Calculated properties

Calculations on SrHoSi4N7 [P63mc, #186] with DFT-r2SCAN yield a dNN(Si–N) of 1.70 Å, a dNN(Ho–N) of 2.29 Å and a dNN(Sr–N) of 2.93 Å. With r2SCAN+rVV10, we obtain for C4H2Cl2N4O2 [C2/c, #15] a m*h,b of 2.1 m_0, a hole effective mass at 12° from the a axis of 3.7 m_0 and a hole mass 12° off the ab-plane normal of 8.4 m_0. Calculations on AgBi2SbTe4 [P2/m] with r2SCAN+rVV10 yield a 5s orbital population per Sb atom (occupied states) of 1.9, an occupied Sb 5s band center relative to the Fermi level of -9.23 eV, a 5p orbital population per Sb atom (occupied states) of 3.0, an occupied Sb 5p band center relative to the Fermi level of -3.62 eV, a 5s orbital population per Te atom (occupied states) of 1.9 and an occupied Te 5s band center relative to the Fermi level of -11.76 eV. Calculations on ZrTi4Mn5 [P4/mmm, #123] with DFT-r2SCAN yield an unscreened plasma energy of the conduction electrons of 4.13 eV, a lowest bare plasma energy over all polarisations of 1.54 eV, an energy of the lowest-lying plasmon of 9.58 eV, a solar absorptivity of the opaque material of 42 %, a light transmittance τv of a 10 nm layer of 31 % and a width of the photon-energy range with hyperbolic dispersion of 0.00 eV. Calculations on YAu4Zn2 [I4/mmm, #139] with DFT-r2SCAN yield a 4d orbital population per Y atom (occupied states) of 2.3, an occupied Y 4d band center relative to the Fermi level of -3.13 eV, a 5d orbital population per Au atom (occupied states) of 9.7, an occupied Au 5d band center relative to the Fermi level of -4.96 eV, a 3d orbital population per Zn atom (occupied states) of 10 and an occupied Zn 3d band center relative to the Fermi level of -7.68 eV. With DFT-r2SCAN, we obtain for Zr5SnSb2 [I4/mcm] a mean atomic volume of 22 A^3/atom. With DFT-HSE06, we obtain for K3LiSi4 [Pnma, #62] a computed bandgap of 2.1 eV. With r2SCAN+rVV10, we obtain for TlPb2AcBr8 [P2/m, #10] a 6d orbital population per Ac atom (occupied states) of 1.6, a 5f orbital population per Ac atom (occupied states) of 0.4, an occupied Ac 5f band center relative to the valence band maximum of -1.69 eV, a 4p orbital population per Br atom (occupied states) of 5.4 and an occupied Br 4p band center relative to the valence band maximum of -1.85 eV.